First-principles data

- (11-20)-oriented AlBi2TiO6 surface (space group R-3), 5.5 Å film: LDA IP 3.90 eV
- Si4C3Ge (space group Amm2), neutral Ge interstitial, 48-atom cell: r²SCAN density of states within about 0.4 eV of the Fermi energy 0.072 states/eV per atom
- Ti3HfN4 (space group Pmmm), phosphorus atom occupying a nitrogen lattice site (P_N) (site 2 of 3), 25% P: PBEsol cell parameter a 3.083 Å, b 4.675 Å, unit-cell edge length c 6.350 Å, mean dopant-site bond length (CN = 6) 2.377 Å, relative change in volume per atom 15.62 %
- BiSbSeTe2 (space group P21/m), two-dimensional crystal, 1 layer: r2SCAN+D3(BJ) cleavage energy 0.31 J/m^2
- HfZrBr3Cl5 (space group P1): r²SCAN (remark: doubtful: it includes the strain energy of another functional's geometry) mixing energy relative to HfZrCl8 and HfZrBr8 in the P2 structure 1.548 meV atom⁻¹
- BaAg2TiS4 (space group I222), neutral Ba vacancy, 32-atom cell, from the pure elements: r²SCAN E_f 6.51 eV
- Bi2O2Se (space group I4/mmm), Hf substituting for Bi, 1 in 10: SevenNet-0 (machine-learned potential) substitutional energy -4.32 eV
- Zr2SSe3 (space group Cm): revTPSS (remark: doubtful) electron effective mass m* 0.51 m₀
- GaP, thin (110)-oriented layer, about 8 Å thick, with Sb for the outermost P: LDA electron affinity 4.20 eV
- (100)-oriented MgAs2O6 surface (space group P42/mnm), 8.9 Å film: r²SCAN (remark: doubtful: it includes the strain energy of another functional's geometry) surface energy σ 0.69 J/m^2
- (010)-oriented orthorhombic PtSi surface, 7.2 Å film: PET-OMAD-S (machine-learned potential) surface energy σ 1.70 J/m^2
- chalcopyrite ZnGeP2 (space group I-42d): PBE+D3(BJ) computed E_g 1.14 eV [lab value: band gap 2.2 eV (chalcopyrite, 0 K, direct)]